Computed values

Calculations on water attack on cluster-modeled SiGe (SiH2(GeH3)-GeH3) with Si-Ge bond rupture in aqueous solution (3 further explicit waters, in pure water, associative path) with PBE0-D3(BJ)/SMD//B3LYP-D4 (remark: this method missed its lab check; the change with temperature is unreliable; ωB97M-V's barriers for Ge and SiGe are far above those from measured etch rates) yield a log10 of the Eyring rate per bond in s⁻¹ (80 °C, in pure water) of -5.2 and a log10 of the Eyring rate per bond in s⁻¹ (160 °C, in pure water) of -3.3.
Calculations on rupture of the Si–O linkage of Si(OH)3-OSiH3 (a molecular model of SiO2) on attack by HF together with H3PO4 in water (3 further explicit waters, etchant at 1 mol/L, its parts already together, associative path) with PBE0-D3(BJ)/SMD//B3LYP-D4 (remark: this method missed its lab check; the change with temperature is unreliable) yield a log10 of the Eyring rate per bond in s⁻¹ (80 °C, 1 mol/L of preassociated etchant) of 3.7 and a log10 of the Eyring rate per bond in s⁻¹ (160 °C, 1 mol/L of preassociated etchant) of 3.3.
With r2SCAN-D4/SMD//B3LYP-D4, we obtain for the aqueous cleavage of the Ga-O bond of [Ga(H2O)5-OH2]³⁺ by water (3 further explicit waters, in pure water, water exchange) (remark: this method missed its lab check; the change with temperature is unreliable; continuum solvation is poor at so high a charge; ωB97M-V's barriers on metals are below measured ones) a log10 of the Eyring rate per bond in s⁻¹ (80 °C, in pure water) of 5.4 and a log10 of the Eyring rate per bond in s⁻¹ (160 °C, in pure water) of 6.7.
Calculations on Ge-Ge bond breaking by HF in aqueous germanium etching (cluster model GeH2(OH)-GeH3) (3 further explicit waters, etchant at 1 mol/L, associative path) with PBE0-D3(BJ)/SMD//B3LYP-D4 (remark: this method missed its lab check; the change with temperature is unreliable; ωB97M-V's barriers for Ge and SiGe are far above those from measured etch rates) yield a log10 of the Eyring rate per bond in s⁻¹ (80 °C, 1 mol/L of etchant) of -9.1.
Calculations on the aqueous cleavage of the Si-O bond of SiH(SiH3)2-OH (a cluster model of silicon) by HF (3 further explicit waters, etchant at 1 mol/L, associative path) with PBE0-D3(BJ)/SMD//B3LYP-D4 (remark: this method missed its lab check; the change with temperature is unreliable) yield a log10 of the Eyring rate per bond in s⁻¹ (80 °C, 1 mol/L of etchant) of 2.6.
Calculations on Hf–N bond cleavage in Hf(OH)3-NH2 (a cluster model of an oxidized hafnium nitride surface) by HCl in aqueous solution (3 further explicit waters, etchant at 1 mol/L, its parts already together, a path on which the metal first binds the new group) with PBE0-D3(BJ)/SMD//B3LYP-D4 (remark: this method missed its lab check; the change with temperature is unreliable; the metal has fewer neighbors than in many solids, so may react far more easily than its film; the metal may hold too few waters; ωB97M-V's barriers on metals are below measured ones) yield a log10 of the Eyring rate per bond in s⁻¹ (80 °C, 1 mol/L of preassociated etchant) of 4.2.
Calculations on the aqueous cleavage of the Si-C bond of Si(OH)3-CH2Cl (a cluster model of a low-k film, as made or after a plasma) by HF2⁻ (3 further explicit waters, etchant at 1 mol/L, associative path) with PBE0-D3(BJ)/SMD//B3LYP-D4 (remark: this method missed its lab check; the change with temperature is unreliable) yield a log10 of the Eyring rate per bond in s⁻¹ (80 °C, 1 mol/L of etchant) of -7.9.
Calculations on the aqueous cleavage of the Si-O bond of Si(OPO(OH)2)(OSiH3)2-OSiH3 (a cluster model of SiO2) by OH⁻ (3 further explicit waters, etchant at 1 mol/L, associative path) with r2SCAN-D4/SMD//B3LYP-D4 (remark: this method missed its lab check; the change with temperature is unreliable) yield a log10 of the Eyring rate per bond in s⁻¹ (80 °C, 1 mol/L of etchant) of 6.8.
With PBE0-D3(BJ)/SMD//B3LYP-D4, we obtain for the aqueous oxidation of the Si-Ge bond of SiH2(GeH3)-GeH3 (a cluster model of SiGe) by H2O2 with H3O⁺ (3 further explicit waters, etchant at 1 mol/L, its parts already together, one-step oxidation) (remark: this method missed its lab check; the change with temperature is unreliable; ωB97M-V's barriers for Ge and SiGe are far above those from measured etch rates) a log10 of the Eyring rate per bond in s⁻¹ (80 °C, 1 mol/L of preassociated etchant) of -6.5.
Calculations on the aqueous oxidation of the Si-Ge bond of Si(OH)3-GeH3 (a cluster model of SiGe) by peracetic acid (3 further explicit waters, etchant at 1 mol/L, multistep oxidation) with ωB97M-V/C-PCM//B3LYP-D4 (remark: this method missed its lab check; the change with temperature is unreliable; ωB97M-V's barriers for Ge and SiGe are far above those from measured etch rates) yield a log10 of the Eyring rate per bond in s⁻¹ (80 °C, 1 mol/L of etchant) of -4.0.
With LC-ωPBE-D3(BJ)/SMD//B3LYP-D4, we obtain for the aqueous cleavage of the Si-Si bond of Si(SiH3)2(OH)-SiH3 (a cluster model of silicon) by NH2O⁻ (3 further explicit waters, etchant at 1 mol/L, associative path) (remark: this method missed its lab check; the change with temperature is unreliable) a log10 of the Eyring rate per bond in s⁻¹ (80 °C, 1 mol/L of etchant) of 4.6.
Calculations on the reaction of H3PO4(aq) with the low-k SiOCH model cluster Si(CH3)2F-OSiH3 that cleaves the Si–O bond (3 further explicit waters, etchant at 1 mol/L, associative path) with PBE0-D3(BJ)/SMD//B3LYP-D4 (remark: this method missed its lab check; the change with temperature is unreliable) yield a log10 of the Eyring rate per bond in s⁻¹ (80 °C, 1 mol/L of etchant) of -1.1 and a log10 of the Eyring rate per bond in s⁻¹ (160 °C, 1 mol/L of etchant) of -0.6.
With r2SCAN-D4/SMD//B3LYP-D4, we obtain for the aqueous cleavage of the Si-N bond of Si(NH2)3-N(SiH3)2 (a cluster model of silicon nitride) by OH⁻ with N(CH3)4⁺ (3 further explicit waters, etchant at 1 mol/L, its parts already together, associative path) (remark: this method missed its lab check; the change with temperature is unreliable; ωB97M-V's Si-N barriers are far below those from measured etch rates) a log10 of the Eyring rate per bond in s⁻¹ (80 °C, 1 mol/L of preassociated etchant) of 3.4.
With LC-ωPBE-D3(BJ)/SMD//B3LYP-D4, we obtain for Ge-Ge bond oxidation by aqueous peracetic acid (Ge cluster model GeHF2-GeH3) (3 further explicit waters, etchant at 1 mol/L, multistep oxidation) (remark: this method missed its lab check; the change with temperature is unreliable; ωB97M-V's barriers for Ge and SiGe are far above those from measured etch rates) a log10 of the Eyring rate per bond in s⁻¹ (80 °C, 1 mol/L of etchant) of -9.1.
With r2SCAN-D4/SMD//B3LYP-D4, we obtain for the wet-etch step in which aqueous HF2⁻ breaks the Si-O bond of the SiO2 cluster model Si(OH)3-OSiH3 (2 further explicit waters, etchant at 1 mol/L, associative path) (remark: this method missed its lab check; the change with temperature is unreliable) a log10 of the Eyring rate per bond in s⁻¹ (80 °C, 1 mol/L of etchant) of 5.4.
Calculations on the aqueous cleavage of the Si-Si bond of Si(SiH3)(CH3)(OH)-SiH3 (a cluster model of silicon with carbon) by HF (3 further explicit waters, etchant at 1 mol/L, associative path) with LC-ωPBE-D3(BJ)/SMD//B3LYP-D4 (remark: this method missed its lab check; the change with temperature is unreliable) yield a log10 of the Eyring rate per bond in s⁻¹ (80 °C, 1 mol/L of etchant) of -3.8.